First-principles data

[DFT (r2SCAN)] rhombohedral Zn₃ScGaO₆ (R3m): vibrational free energy (50 K) = 64 meV/atom, vibrational free energy (100 K) = 63 meV/atom, vibrational free energy (200 K) = 54 meV/atom, vibrational free energy (298 K) = 38 meV/atom, vibrational free energy (600 K) = -49 meV/atom, vibrational free energy (1000 K) = -219 meV/atom
[r²SCAN+rVV10] orthorhombic Ba₂GeSe₄ (Ama2): vibrational free energy (50 K) = 22 meV/atom, vibrational free energy (100 K) = 15 meV/atom, vibrational free energy (200 K) = -13 meV/atom, vibrational free energy (298 K) = -52 meV/atom, vibrational free energy (600 K) = -216 meV/atom, vibrational free energy (1000 K) = -493 meV/atom
[DFT (r2SCAN)] Rh2O3 (R-3c): vibrational free energy (50 K) = 77 meV/atom, vibrational free energy (100 K) = 76 meV/atom, vibrational free energy (200 K) = 70 meV/atom, vibrational free energy (298 K) = 58 meV/atom, vibrational free energy (600 K) = -13 meV/atom, vibrational free energy (1000 K) = -161 meV/atom
[DFT (r2SCAN)] BaLa2PtO5 (P4/mbm): vibrational free energy (50 K) = 47 meV/atom, vibrational free energy (100 K) = 44 meV/atom, vibrational free energy (200 K) = 28 meV/atom, vibrational free energy (298 K) = 4 meV/atom, vibrational free energy (600 K) = -112 meV/atom, vibrational free energy (1000 K) = -322 meV/atom
[DFT (r2SCAN)] monoclinic BaZn₂(PO₄)₂ (P2₁/c): vibrational free energy (50 K) = 82 meV/atom, vibrational free energy (100 K) = 80 meV/atom, vibrational free energy (200 K) = 69 meV/atom, vibrational free energy (298 K) = 51 meV/atom, vibrational free energy (600 K) = -36 meV/atom, vibrational free energy (1000 K) = -204 meV/atom
[DFT (r2SCAN)] triclinic AlVO₄ (aluminum vanadate) (P1̄): vibrational free energy (50 K) = 85 meV/atom, vibrational free energy (100 K) = 84 meV/atom, vibrational free energy (200 K) = 78 meV/atom, vibrational free energy (298 K) = 66 meV/atom, vibrational free energy (600 K) = -4 meV/atom, vibrational free energy (1000 K) = -149 meV/atom
[DFT (r2SCAN)] monoclinic ZnRuO₄ (P2/c): vibrational free energy (50 K) = 67 meV/atom, vibrational free energy (100 K) = 66 meV/atom, vibrational free energy (200 K) = 57 meV/atom, vibrational free energy (298 K) = 42 meV/atom, vibrational free energy (600 K) = -43 meV/atom, vibrational free energy (1000 K) = -210 meV/atom
[DFT (r2SCAN)] monoclinic La(SeO₄)F (C2/m): vibrational free energy (50 K) = 64 meV/atom, vibrational free energy (100 K) = 61 meV/atom, vibrational free energy (200 K) = 48 meV/atom, vibrational free energy (298 K) = 27 meV/atom, vibrational free energy (600 K) = -75 meV/atom, vibrational free energy (1000 K) = -265 meV/atom
[DFT (r2SCAN)] YB12 (Fm-3m): vibrational free energy (50 K) = 116 meV/atom, vibrational free energy (100 K) = 116 meV/atom, vibrational free energy (200 K) = 113 meV/atom, vibrational free energy (298 K) = 107 meV/atom, vibrational free energy (600 K) = 61 meV/atom, vibrational free energy (1000 K) = -47 meV/atom
[DFT (r2SCAN)] hexagonal Nd₃NiGaS₇ (P6₃): vibrational free energy (50 K) = 35 meV/atom, vibrational free energy (100 K) = 32 meV/atom, vibrational free energy (200 K) = 15 meV/atom, vibrational free energy (298 K) = -13 meV/atom, vibrational free energy (600 K) = -139 meV/atom, vibrational free energy (1000 K) = -366 meV/atom
[DFT (r2SCAN)] orthorhombic CaB₅O₇F₃ (Cmc2₁): vibrational free energy (50 K) = 116 meV/atom, vibrational free energy (100 K) = 115 meV/atom, vibrational free energy (200 K) = 109 meV/atom, vibrational free energy (298 K) = 99 meV/atom, vibrational free energy (600 K) = 39 meV/atom, vibrational free energy (1000 K) = -87 meV/atom
[DFT (r2SCAN)] monoclinic LiLaS₂ (P2₁/c): vibrational free energy (50 K) = 39 meV/atom, vibrational free energy (100 K) = 36 meV/atom, vibrational free energy (200 K) = 21 meV/atom, vibrational free energy (298 K) = -5 meV/atom, vibrational free energy (600 K) = -124 meV/atom, vibrational free energy (1000 K) = -341 meV/atom